Calculated properties

With DFT (PBEsol), we obtain for CuAl8 (space group I4/mmm, no. 139) (+2% (001) biaxial strain, out-of-plane dimension fixed) a density of electronic states g(E) within roughly 0.2 eV on either side of the Fermi level of 0.347 states/eV per atom and an average in-plane stress (σ_xx + σ_yy)/2 (tensile > 0) of 4.051 GPa.
Calculations on MnRh (space group Pmma, no. 51) with DFT (r2SCAN) (remark: not the ground state; doubtful) yield a density of electronic states g(E) within roughly 0.2 eV on either side of the Fermi level of 0.907 states/eV per atom and a mean carrier speed at the Fermi energy of 3.598 10⁵ m/s.
With optB86b-vdW, we obtain for PtO2F (space group C2221, no. 20) a density of electronic states g(E) within roughly 0.2 eV on either side of the Fermi level of 0.736 states/eV per atom.
With DFT (PBEsol), we obtain for VCd3 (space group Pm-3m, no. 221) (-1% axial strain in the [110] direction) (remark: not the ground state; doubtful: the cells may be in different spin or electronic states, so their differences needn't come from the stated change) a density of electronic states g(E) within roughly 0.2 eV on either side of the Fermi level of 0.647 states/eV per atom, a mean carrier speed at the Fermi energy of 3.024 10⁵ m/s, a highest spin magnetic moment among all atomic sites of 0.001 Bohr magnetons, an elastic strain energy of -12.38 meV atom⁻¹ and a uniaxial stress (tension positive) of -0.155 GPa.
With GAM, we obtain for Sc2SbS (space group R-3m) a density of electronic states g(E) within roughly 0.2 eV on either side of the Fermi level of 0.564 states/eV per atom and a mean carrier speed at the Fermi energy of 4.155 10⁵ m/s.
With DFT (r2SCAN), we obtain for CuGa2Te4 (space group I-42m) (started as Fmm2) a density of electronic states g(E) within roughly 0.2 eV on either side of the Fermi level of 0.479 states/eV per atom, a Hill shear modulus of 17.24 GPa, a Hill-averaged Young's modulus of 44.50 GPa, an elastic stiffness coefficient c11 of 51.40 GPa, an elastic stiffness coefficient c12 of 31.98 GPa and an elastic stiffness coefficient c13 of 25.19 GPa.
Calculations on La2ZrScGa4 (space group P4/mmm) with DFT (r2SCAN) yield a density of electronic states g(E) within roughly 0.2 eV on either side of the Fermi level of 0.649 states/eV per atom.
With hybrid DFT (HSE06), we obtain for Fe2Ga3 (space group P-3m1) a density of electronic states g(E) within roughly 0.2 eV on either side of the Fermi level of 0.175 states/eV per atom, a spin polarization ratio near the Fermi energy of -14.32 % and a highest spin magnetic moment among all atomic sites of 2.707 Bohr magnetons.
With GFN1-xTB (tight binding), we obtain for Ge2Si2C (space group Imm2, no. 44) (-1.2% (100) biaxial strain) a density of electronic states g(E) within roughly 0.2 eV on either side of the Fermi level of 0.093 states/eV per atom, an elastic strain energy of 2.746 meV atom⁻¹ and an average in-plane stress (σ_xx + σ_yy)/2 (tensile > 0) of -2.120 GPa.
Calculations on Hf2PdNi3Al2 (space group P3m1, no. 156) (-1% axial strain in the [11-20] direction) with DFT (r2SCAN) yield a density of electronic states g(E) within roughly 0.2 eV on either side of the Fermi level of 0.558 states/eV per atom, an elastic strain energy of 0.838 meV atom⁻¹ and a uniaxial stress (tension positive) of -1.792 GPa.
Calculations on ordered Sr0.5Ca0.5RuO3 (space group P4/mmm, no. 123) with WC yield a density of electronic states g(E) within roughly 0.2 eV on either side of the Fermi level of 0.503 states/eV per atom, a spin polarization ratio near the Fermi energy of 3.78 % and a highest spin magnetic moment among all atomic sites of 1.199 Bohr magnetons.
With DFT (LDA), we obtain for Ba2Sr2Zn (space group I4/mmm, no. 139) (+0.75% axial strain in the [100] direction) a density of electronic states g(E) within roughly 0.2 eV on either side of the Fermi level of 1.228 states/eV per atom.
With DFT (PBEsol), we obtain for LaRhPdSbAs (space group P4/nmm, no. 129) (-4.5% (001) biaxial strain) (remark: doubtful) a density of electronic states g(E) within roughly 0.2 eV on either side of the Fermi level of 0.450 states/eV per atom.
Calculations on LaAu2Si2 (space group P4/nmm, no. 129) (at the lattice parameters of UAu2Si2) with PBEsol+U yield a density of electronic states g(E) within roughly 0.2 eV on either side of the Fermi level of 0.284 states/eV per atom.
Calculations on In4NSb3 (space group R3m, no. 160) (at 6 GPa) with GAM yield a density of electronic states g(E) within roughly 0.2 eV on either side of the Fermi level of 0.178 states/eV per atom.
With hybrid DFT (HSE06), we obtain for CoCr2Se4 (space group C2/m) a density of electronic states g(E) within roughly 0.2 eV on either side of the Fermi level of 0.203 states/eV per atom, a spin polarization ratio near the Fermi energy of 87.83 % and a highest spin magnetic moment among all atomic sites of 3.136 Bohr magnetons.
Calculations on ScPt5Sb (space group P4/mmm, no. 123) (at 3 GPa) with r2SCAN+D3(BJ) yield a density of electronic states g(E) within roughly 0.2 eV on either side of the Fermi level of 0.142 states/eV per atom.
With TM, we obtain for MoRh4 (space group I4/mmm) (remark: doubtful) a density of electronic states g(E) within roughly 0.2 eV on either side of the Fermi level of 1.102 states/eV per atom.
With DFT (PBEsol), we obtain for CaAu2Al (space group P63/mmc, no. 194) (at the lattice parameters of CaCu2Al) a density of electronic states g(E) within roughly 0.2 eV on either side of the Fermi level of 0.380 states/eV per atom.
With DFT (LDA), we obtain for Cr2B (space group I4/mcm) (at 3 GPa) a density of electronic states g(E) within roughly 0.2 eV on either side of the Fermi level of 0.846 states/eV per atom.
Calculations on NaSn2As2 (space group R-3m) (+1.5% uniaxial strain along [1-100], other dimensions held) with DFT (PBEsol) yield a density of electronic states g(E) within roughly 0.2 eV on either side of the Fermi level of 0.342 states/eV per atom, an elastic strain energy of 1.357 meV atom⁻¹ and a uniaxial stress (tension positive) of 1.113 GPa.
Calculations on PtPd3P (space group C2/m, no. 12) (+1% (001) biaxial strain) with SCAN yield a density of electronic states g(E) within roughly 0.2 eV on either side of the Fermi level of 0.422 states/eV per atom.
With r2SCAN+rVV10+SOC, we obtain for Ni3Ga (space group I4/mmm) (+0.75% uniaxial strain along [110]) (remark: doubtful: the average over energy may be far from the value at the Fermi level itself, and can even change the other way) a density of electronic states g(E) within roughly 0.2 eV on either side of the Fermi level of 1.282 states/eV per atom.
With PBEsol+SOC, we obtain for Pd3Cu2In2 (space group C2/m, no. 12) a density of electronic states g(E) within roughly 0.2 eV on either side of the Fermi level of 0.359 states/eV per atom.
Calculations on Mn4Co3Pt (space group P4/mmm, no. 123) with OFR2 yield a density of electronic states g(E) within roughly 0.2 eV on either side of the Fermi level of 0.655 states/eV per atom, a spin polarization ratio near the Fermi energy of 91.37 % and a highest spin magnetic moment among all atomic sites of 3.438 Bohr magnetons.
With r2SCAN+rVV10, we obtain for 1T-niobium diselenide a density of electronic states g(E) within roughly 0.2 eV on either side of the Fermi level of 0.589 states/eV per atom and a mean carrier speed at the Fermi energy of 4.659 10⁵ m/s.
Calculations on Pd5AuBi4 (space group Immm, no. 71) (at 8 GPa) with AM05 yield a density of electronic states g(E) within roughly 0.2 eV on either side of the Fermi level of 0.429 states/eV per atom.
Calculations on NiPtAl2 (space group P4/mmm, no. 123) ([100], [001] shear strain component = +4.5%) with vdW-DF2 yield a density of electronic states g(E) within roughly 0.2 eV on either side of the Fermi level of 0.429 states/eV per atom, a mean carrier speed at the Fermi energy of 6.662 10⁵ m/s, an elastic strain energy of 6.228 meV atom⁻¹ and a shear component of the stress tensor of 3.122 GPa.
With DFT (LDA), we obtain for Nb4VRh5 (space group P4/mmm, no. 123) a density of electronic states g(E) within roughly 0.2 eV on either side of the Fermi level of 0.904 states/eV per atom.
Calculations on VCo (space group Pm-3m, no. 221) (+1.5% axial strain in the [111] direction) with HSE03 yield a density of electronic states g(E) within roughly 0.2 eV on either side of the Fermi level of 0.296 states/eV per atom, a spin polarization ratio near the Fermi energy of 56.37 % and a highest spin magnetic moment among all atomic sites of 1.801 Bohr magnetons.
With OFR2, we obtain for Y2Nb2CSi2 (space group C2/m, no. 12) a density of electronic states g(E) within roughly 0.2 eV on either side of the Fermi level of 0.638 states/eV per atom.
Calculations on NbPt2Ni (space group I4/mmm, no. 139) (at the lattice parameters of HfPt2Ni) with rev-vdW-DF2 yield a density of electronic states g(E) within roughly 0.2 eV on either side of the Fermi level of 0.526 states/eV per atom, a mean carrier speed at the Fermi energy of 4.073 10⁵ m/s and a highest spin magnetic moment among all atomic sites of 0.000 Bohr magnetons.